PBE+D3(BJ) gives ZrSe₂ in #14 a ΔE relative to Pca21 of -33.23 meV/atom.
MACE-MPA-0+D3(BJ) (machine-learned potential) predicts that t-HfO₂ has a ΔE relative to Pca21 of 21.99 meV/atom.